{"compound": "alpha-disodium disulfide", "space_group": "#189", "system": "-1% biaxial strain in the (0001) plane", "method": "GLLB-SC", "directional harmonic mean hole mass ⟨1/mh*⟩⁻¹ [m_0]": 1.217}
{"compound": "TiSi2GeO8", "space_group": "P-1", "method": "mBJ", "directional harmonic mean hole mass ⟨1/mh*⟩⁻¹ [m_0]": 1.727}
{"compound": "Al3P2As", "space_group": "P3m1", "system": "+2.4% biaxial strain in the (0001) plane, other dimensions held", "method": "DFT (PBE)", "directional harmonic mean hole mass ⟨1/mh*⟩⁻¹ [m_0]": 0.291, "E_strain [meV/atom]": 14.06, "average in-plane stress (tensile positive) [GPa]": 4.159}
{"compound": "Al4As3Sb", "space_group": "#25", "method": "LAK", "remark": "doubtful", "directional harmonic mean hole mass ⟨1/mh*⟩⁻¹ [m_0]": 0.377}
{"compound": "Cu2PbGeS4", "space_group": "#82", "system": "+2.4% biaxial strain in the (001) plane", "method": "DFT (r2SCAN)", "directional harmonic mean hole mass ⟨1/mh*⟩⁻¹ [m_0]": 0.838, "E_strain [meV/atom]": 3.898, "average in-plane stress (tensile positive) [GPa]": 1.160}
{"compound": "monoclinic silver(I) carbonate", "system": "+3.6% shear strain between [100] and [010]", "method": "DFT (PBE)", "remark": "doubtful", "directional harmonic mean hole mass ⟨1/mh*⟩⁻¹ [m_0]": 1.162}
{"compound": "ScGe2NbO8", "space_group": "#82", "system": "+2% uniaxial strain along [001]", "method": "DFT (PBE)", "remark": "doubtful", "directional harmonic mean hole mass ⟨1/mh*⟩⁻¹ [m_0]": 1.540}
{"compound": "Sr2HfZrO6", "space_group": "#123", "method": "DFT (r2SCAN)", "remark": "doubtful", "directional harmonic mean hole mass ⟨1/mh*⟩⁻¹ [m_0]": 1.299}
{"compound": "HfZrSnS6", "space_group": "#156", "system": "on the lattice of HfZrSnSe6", "method": "PBE+D3(BJ)", "directional harmonic mean hole mass ⟨1/mh*⟩⁻¹ [m_0]": 1.071}
{"compound": "K2TeCl3Br3", "space_group": "#160", "method": "DFT (PBE)", "directional harmonic mean hole mass ⟨1/mh*⟩⁻¹ [m_0]": 1.557}
{"compound": "tin diiodide", "system": "sheet, on the lattice of GeI2", "method": "DFT (PBE)", "directional harmonic mean hole mass ⟨1/mh*⟩⁻¹ [m_0]": 0.884}
{"compound": "InAlO3", "space_group": "Imma", "method": "DFT (r2SCAN)", "directional harmonic mean hole mass ⟨1/mh*⟩⁻¹ [m_0]": 1.516}
{"compound": "NaLi3H4", "space_group": "Pmmm", "system": "+0.75% biaxial strain in the (100) plane", "method": "DFT (PBE)", "directional harmonic mean hole mass ⟨1/mh*⟩⁻¹ [m_0]": 0.673, "E_strain [meV/atom]": 0.154, "average in-plane stress (tensile positive) [GPa]": 0.637}
{"compound": "Ruddlesden-Popper Sr2ZrO4", "method": "DFT (PBE)", "directional harmonic mean hole mass ⟨1/mh*⟩⁻¹ [m_0]": 1.481}
{"compound": "Ca2BiNbO6", "space_group": "Amm2", "method": "DFT (PBEsol)", "remark": "doubtful", "directional harmonic mean hole mass ⟨1/mh*⟩⁻¹ [m_0]": 1.668}
{"compound": "AlB3N4", "space_group": "#44", "system": "at 1.5 GPa", "method": "r2SCAN+D3(BJ)", "remark": "doubtful", "directional harmonic mean hole mass ⟨1/mh*⟩⁻¹ [m_0]": 1.077}
{"compound": "Mg2Zn3O5", "space_group": "#44", "method": "revPBE+D3(BJ)", "directional harmonic mean hole mass ⟨1/mh*⟩⁻¹ [m_0]": 1.158}
{"compound": "zirconium(IV) bromide", "space_group": "#13", "method": "GLLB-SC", "remark": "doubtful", "directional harmonic mean hole mass ⟨1/mh*⟩⁻¹ [m_0]": 1.290}
{"compound": "titania", "space_group": "#154", "system": "+1.6% uniaxial strain along [1-100], other dimensions held", "method": "GLLB-SC", "remark": "doubtful", "directional harmonic mean hole mass ⟨1/mh*⟩⁻¹ [m_0]": 2.048, "observed": "unstrained TiO2 (anatase, I41/amd): hole mass = 0.8 m_e (298 K)"}
{"compound": "GeSiS4", "space_group": "#82", "method": "DFT (PBE)", "directional harmonic mean hole mass ⟨1/mh*⟩⁻¹ [m_0]": 1.320}
{"compound": "WMo3S6Se2", "space_group": "#8", "system": "at 3 GPa", "method": "DFT-LDA", "directional harmonic mean hole mass ⟨1/mh*⟩⁻¹ [m_0]": 0.646}
{"compound": "MgCd2Se3", "space_group": "#4", "system": "+1% uniaxial strain along [010], other dimensions held", "method": "vdW-DF", "directional harmonic mean hole mass ⟨1/mh*⟩⁻¹ [m_0]": 0.371}
{"compound": "HfZr2SiO8", "space_group": "#38", "method": "DFT (PBEsol)", "remark": "doubtful", "directional harmonic mean hole mass ⟨1/mh*⟩⁻¹ [m_0]": 2.313}
{"compound": "Ge2ZrSiO6", "space_group": "#123", "system": "on the lattice of Ge2ZrTiO6", "method": "DFT (PBEsol)", "remark": "doubtful", "directional harmonic mean hole mass ⟨1/mh*⟩⁻¹ [m_0]": 1.583}
{"compound": "PbCdBr4", "space_group": "#10", "method": "DFT (PBE)", "directional harmonic mean hole mass ⟨1/mh*⟩⁻¹ [m_0]": 1.199}
{"compound": "Y2O3", "space_group": "P21/m", "system": "+1.5% biaxial strain in the (010) plane, other dimensions held", "method": "GLLB-SC", "directional harmonic mean hole mass ⟨1/mh*⟩⁻¹ [m_0]": 1.442}
{"compound": "LiAgTa2O6", "space_group": "#146", "system": "-1.5% biaxial strain in the (0001) plane", "method": "DFT (PBEsol)", "remark": "doubtful", "directional harmonic mean hole mass ⟨1/mh*⟩⁻¹ [m_0]": 1.703}
{"compound": "Be3CdS2Se2", "space_group": "#160", "system": "on the lattice of Be3ZnS2Se2", "method": "DFT (PBE)", "directional harmonic mean hole mass ⟨1/mh*⟩⁻¹ [m_0]": 0.510}
{"compound": "GeSi3O8", "space_group": "#149", "method": "SCAN", "remark": "doubtful", "directional harmonic mean hole mass ⟨1/mh*⟩⁻¹ [m_0]": 2.133}
{"compound": "ScGaSi2O7", "space_group": "#5", "method": "mBJ", "directional harmonic mean hole mass ⟨1/mh*⟩⁻¹ [m_0]": 2.721}
{"compound": "TaVSe5", "space_group": "#6", "system": "-1% biaxial strain in the (001) plane", "method": "PBE+D3(BJ)", "remark": "doubtful: the gap is so narrow that the bands may be inverted", "directional harmonic mean hole mass ⟨1/mh*⟩⁻¹ [m_0]": 1.346}
{"compound": "W2Mo2S3Te5", "space_group": "#6", "system": "+1.5% uniaxial strain along [100], other dimensions held", "method": "PBE+D3(BJ)", "directional harmonic mean hole mass ⟨1/mh*⟩⁻¹ [m_0]": 1.854, "E_strain [meV/atom]": 2.224, "longitudinal stress in uniaxial tension (+) or compression (−) [GPa]": 2.327}